Computed values

Compound  System  Theory  Remark  Result
decomposition of surface-bound HCOOH to surface-bound HCOO and H on Ir(111) with 7.8 coadsorbed Cl atoms per nm²  1.03 nm² surface supercell  harmonic transition-state theory on r2SCAN+rVV10//rev-vdW-DF2  the same calculation in rev-vdW-DF2 missed its lab check on clean surfaces' barriers; the search may have missed a lower arrangement of the layer  decadic logarithm of the forward rate coefficient in s⁻¹ at 200 °C 2.3; decadic logarithm of the forward rate coefficient in s⁻¹ at 300 °C 3.8; decadic logarithm of the forward rate coefficient in s⁻¹ at 400 °C 4.8; log10 of the reverse rate constant in s⁻¹ at 300 °C, per site at unit coverages 6.0; log₁₀ of the reaction probability per gas-surface collision at 300 °C, without blocking by the layer -9.0
CH2C(CH2)N* → CH2CN* + CH2* on Al-terminated NiAl(100)  -  harmonic transition-state theory on rev-vdW-DF2  this method missed its lab check on barriers  decadic logarithm of the forward rate coefficient in s⁻¹ at 200 °C -11.1; decadic logarithm of the forward rate coefficient in s⁻¹ at 300 °C -6.7; decadic logarithm of the forward rate coefficient in s⁻¹ at 400 °C -3.5; log10 of the reverse rate constant in s⁻¹ at 300 °C, per site at unit coverages -2.7
dissociation step *Al(CH3)3 → *Al(CH3)2 + *CH3 on Cl/Mo(110) with 8.0 Cl atoms per nm² already on the surface  1.12 nm² surface supercell  harmonic transition-state theory on rev-vdW-DF2  this method missed its lab check on clean surfaces' barriers; the saddle has no imaginary mode on a rigid slab; the layer rearranges into a higher form than its reference, and a lower one may exist; may be too fast, as any rise to the separated fragments isn't counted  decadic logarithm of the forward rate coefficient in s⁻¹ at 200 °C -0.5; decadic logarithm of the forward rate coefficient in s⁻¹ at 300 °C 1.1; decadic logarithm of the forward rate coefficient in s⁻¹ at 400 °C 2.2; log₁₀ of the reaction probability per gas-surface collision at 300 °C, without blocking by the layer -11.3
reaction Rh(acac)(cod)* → Rh(cyclo[CCH2CH2CHCHCH2CH2CH])(acac)* + H* on Rh(211) precovered with 11.2 H per nm²  1.78 nm² cell, acac: acetylacetonate, cod: 1,5-cyclooctadiene  harmonic transition-state theory on r2SCAN+rVV10//rev-vdW-DF2  the same calculation in rev-vdW-DF2 missed its lab check on clean surfaces' barriers; the slab's lower magnetic state isn't used; may be too fast, as any rise to the separated fragments isn't counted  decadic logarithm of the forward rate coefficient in s⁻¹ at 200 °C 10.7; decadic logarithm of the forward rate coefficient in s⁻¹ at 300 °C 11.2; decadic logarithm of the forward rate coefficient in s⁻¹ at 400 °C 11.5; log₁₀ of the reaction probability per gas-surface collision at 300 °C, without blocking by the layer 0.0
elementary step *SiF3 → *SiF2 + *F on tetragonal-phase MoSi2(110) with mixed Mo/Si termination  -  harmonic transition-state theory on RPBE//rev-vdW-DF2  -  decadic logarithm of the forward rate coefficient in s⁻¹ at 200 °C 4.3; decadic logarithm of the forward rate coefficient in s⁻¹ at 300 °C 5.8; decadic logarithm of the forward rate coefficient in s⁻¹ at 400 °C 6.9; log10 of the reverse rate constant in s⁻¹ at 300 °C, per site at unit coverages 11.2
the reaction Ru(C2H5)Cp(CO)2* → Ru(C2H5)(CO)2* + (Cp)* on Ru(10-15) precovered with 11.8 H per nm²  1.69 nm² cell  harmonic transition-state theory on r2SCAN+rVV10//rev-vdW-DF2  the same calculation in rev-vdW-DF2 missed its lab check on clean surfaces' barriers; the barrier may be too high, as the path starts above the reactants' lowest state; DFT didn't follow the whole path; may be too fast, as any rise to the separated fragments isn't counted  decadic logarithm of the forward rate coefficient in s⁻¹ at 200 °C 0.9; decadic logarithm of the forward rate coefficient in s⁻¹ at 300 °C 3.0; decadic logarithm of the forward rate coefficient in s⁻¹ at 400 °C 4.4; log₁₀ of the reaction probability per gas-surface collision at 300 °C, without blocking by the layer 0.0
reaction MeCpH* → (MeCp)* + H* on Hf/N-terminated HfN(100)  MeCpH: 1-methylcyclopentadiene  harmonic transition-state theory on r2SCAN+rVV10//rev-vdW-DF2  the same calculation in rev-vdW-DF2 missed its lab check on barriers  decadic logarithm of the forward rate coefficient in s⁻¹ at 200 °C 7.0; decadic logarithm of the forward rate coefficient in s⁻¹ at 300 °C 8.2; decadic logarithm of the forward rate coefficient in s⁻¹ at 400 °C 9.0; log10 of the reverse rate constant in s⁻¹ at 300 °C, per site at unit coverages 0.2; common logarithm of the reaction probability per molecule striking the surface from the gas at 300 °C 0.0
SiF3N(CH3)2* → SiF2N(CH3)2* + F* on the Si/Ti-terminated C54-TiSi2(131) surface (lattice parameters a < b < c)  -  harmonic transition-state theory on optB88-vdW//rev-vdW-DF2  the same calculation in rev-vdW-DF2 missed its lab check on barriers; DFT didn't follow the whole path  decadic logarithm of the forward rate coefficient in s⁻¹ at 200 °C 9.7; decadic logarithm of the forward rate coefficient in s⁻¹ at 300 °C 10.2; decadic logarithm of the forward rate coefficient in s⁻¹ at 400 °C 10.5; log10 of the reverse rate constant in s⁻¹ at 300 °C, per site at unit coverages -2.4; common logarithm of the reaction probability per molecule striking the surface from the gas at 300 °C 0.0
CHOH* dissociating to CH* + OH* on Al/Cu-terminated η2 CuAl(001) in the b < c < a axis convention  -  harmonic transition-state theory on r2SCAN+rVV10//rev-vdW-DF2  the same calculation in rev-vdW-DF2 missed its lab check on barriers  decadic logarithm of the forward rate coefficient in s⁻¹ at 200 °C 11.1; decadic logarithm of the forward rate coefficient in s⁻¹ at 300 °C 11.5; decadic logarithm of the forward rate coefficient in s⁻¹ at 400 °C 11.8; log10 of the reverse rate constant in s⁻¹ at 300 °C, per site at unit coverages -3.6
reaction Al(N(CH3)2)2(iPr-amd)* → Al(N(CH3)2)(iPr-amd)* + N(CH3)2* on Al/Cu-terminated θ-CuAl2(101)  iPr-amd: N,N'-diisopropylacetamidinate  harmonic transition-state theory on r2SCAN+rVV10//rev-vdW-DF2  the same calculation in rev-vdW-DF2 missed its lab check on barriers  decadic logarithm of the forward rate coefficient in s⁻¹ at 200 °C 11.9; decadic logarithm of the forward rate coefficient in s⁻¹ at 300 °C 12.1; decadic logarithm of the forward rate coefficient in s⁻¹ at 400 °C 12.2; log10 of the reverse rate constant in s⁻¹ at 300 °C, per site at unit coverages 3.0; common logarithm of the reaction probability per molecule striking the surface from the gas at 300 °C 0.0
loss of CO from adsorbed Co(CH2CHCH2)(CO)3, giving Co(CH2CHCH2)(CO)2* and CO*, on Si-terminated CoSi2(111) already carrying 5.4 CH3 per nm²  1.49 nm² surface supercell  harmonic transition-state theory on r2SCAN+rVV10//rev-vdW-DF2  the same calculation in rev-vdW-DF2 missed its lab check on clean surfaces' barriers; the surface itself rearranges; only an estimate, as no saddle converged; may be too fast, as any rise to the separated fragments isn't counted  decadic logarithm of the forward rate coefficient in s⁻¹ at 200 °C 2.3; decadic logarithm of the forward rate coefficient in s⁻¹ at 300 °C 4.2; decadic logarithm of the forward rate coefficient in s⁻¹ at 400 °C 5.6
dissociation of adsorbed SiCl3CH3 into adsorbed CH3 and SiCl3 on Ni/Si-terminated NiSi(010) (lattice parameters b < a < c)  -  harmonic transition-state theory on optB88-vdW//rev-vdW-DF2  the same calculation in rev-vdW-DF2 missed its lab check on barriers; a lower path, on which other bonds change too, may exist; only an estimate, as no saddle converged  decadic logarithm of the forward rate coefficient in s⁻¹ at 200 °C -5.2; decadic logarithm of the forward rate coefficient in s⁻¹ at 300 °C -2.1; decadic logarithm of the forward rate coefficient in s⁻¹ at 400 °C 0.0; log10 of the reverse rate constant in s⁻¹ at 300 °C, per site at unit coverages -8.9; common logarithm of the reaction probability per molecule striking the surface from the gas at 300 °C -13.9
reaction of adsorbed Al(CH3CH(CH2)CH3) with adsorbed H to form adsorbed Al and adsorbed CH3CH(CH3)CH3 on the Al/Ru-terminated RuAl(110) surface  -  harmonic transition-state theory on r2SCAN+rVV10//rev-vdW-DF2  the same calculation in rev-vdW-DF2 missed its lab check on barriers; the slab's lower magnetic state isn't used  log10 of the forward rate constant in s⁻¹ at 200 °C, per site at unit coverages -6.2; log10 of the forward rate constant in s⁻¹ at 300 °C, per site at unit coverages -2.8; log10 of the forward rate constant in s⁻¹ at 400 °C, per site at unit coverages -0.5; log10 of the reverse rate constant in s⁻¹ at 300 °C, per site at unit coverages 1.3
reaction RuCl2(CO)3* → RuCl2(CO)2* + CO* on Ru/Si-terminated CsCl-type RuSi(110) precovered with 5.1 Cl per nm²  0.97 nm² surface supercell  harmonic transition-state theory on rev-vdW-DF2  this method missed its lab check on clean surfaces' barriers; the surface itself rearranges; an adsorbed state may be short-lived; the saddle has no imaginary mode on a rigid slab; the layer rearranges into a higher form than its reference, and a lower one may exist; may be too fast, as any rise to the separated fragments isn't counted  decadic logarithm of the forward rate coefficient in s⁻¹ at 200 °C 5.8; decadic logarithm of the forward rate coefficient in s⁻¹ at 300 °C 6.9; decadic logarithm of the forward rate coefficient in s⁻¹ at 400 °C 7.7